DFT results

r2SCAN on HSE06 geometries run on α-quartz SiO2 (space group P3221), Al on Si's site next to interstitial Cu, charge -1, spin 1/2, about C2 symmetry, nucleus: O with 2 Si at 1.60 to 1.72 Å, 2.54 Å from the atom with the most spin, mean of 2 alike (remark: this charge is never the stable one) finished: oxygen-17 quadrupole coupling constant (QCC) = -4.30 MHz, local spin population from Voronoi analysis = 0.154 electrons
r2SCAN on HSE06 geometries run on alpha-Al2O3 (space group R-3c), (C_Al + V_Al) complex, charge 0, spin 1, about C1 symmetry, nucleus: O with 4 Al at 1.86 to 2.04 Å, 6.26 Å from the atom with the most spin (remark: the ground state is unsure) finished: oxygen-17 quadrupole coupling constant (QCC) = 3.02 MHz, local spin population from Voronoi analysis = 0.129 electrons
HSE06 run on monoclinic ZrO2, C_i, charge +1, spin 1/2, about C1 symmetry, nucleus: O with 3 Zr at 2.02 to 2.13 Å, 2.56 Å from the atom with the most spin (remark: this charge is never the stable one; the sign means little, as η is near 1) finished: oxygen-17 quadrupole coupling constant (QCC) = -0.77 MHz, electric field gradient asymmetry parameter = 0.99
r2SCAN on HSE06 geometries run on monoclinic HfO2 (space group P21/c), Ru_Hf, charge +1, spin 3/2, about C1 symmetry, nucleus: O with 1 Ru at 2.06 Å and 3 Hf at 2.18 to 2.31 Å, 2.06 Å from the atom with the most spin finished: oxygen-17 quadrupole coupling constant (QCC) = -3.35 MHz, local spin population from Voronoi analysis = 0.085 electrons
r2SCAN on HSE06 geometries run on HfZrO4 (space group Pc), V_O, polar orthorhombic phase, Hf and Zr in alternate (001) planes, charge -1, spin 1/2, on the O site with 2 Hf and 2 Zr at a mean 2.19 Å, about C1 symmetry, nucleus: O with 2 Zr at 2.01 to 2.22 Å and 1 Hf at 2.08 Å, 2.22 Å from the atom with the most spin finished: oxygen-17 quadrupole coupling constant (QCC) = 1.53 MHz, local spin population from Voronoi analysis = 0.047 electrons
PBEsol on HSE06 geometries run on InGaZnO4 (space group P2/m), Au_Ga, Ga and Zn ordered in rows, charge +1, spin 1/2, about Cs symmetry, nucleus: O with 1 Ga at 1.85 Å, 1 Au at 1.99 Å and 1 Zn at 2.04 Å, 3.42 Å from the atom with the most spin, mean of 2 alike (remark: the sign means little, as η is near 1) finished: oxygen-17 quadrupole coupling constant (QCC) = -6.68 MHz
HSE06 run on zircon-type HfSiO4, (V_O + V_O) complex, charge +1, spin 1/2, about C2v symmetry, nucleus: O with 1 Si at 1.65 Å and 2 Hf at 2.10 to 2.25 Å, 3.81 Å from the atom with the most spin, mean of 2 alike (remark: the sign means little, as η is near 1) finished: oxygen-17 quadrupole coupling constant (QCC) = 3.44 MHz, electric field gradient asymmetry parameter = 0.98
r2SCAN on HSE06 geometries run on ZnO, (Mg_Zn + V_Zn) complex, charge +1, spin 3/2, about Cs symmetry, nucleus: O with 3 Zn at 2.00 to 2.01 Å, with the most spin, mean of 2 alike finished: oxygen-17 quadrupole coupling constant (QCC) = -6.93 MHz, local spin population from Voronoi analysis = 0.580 electrons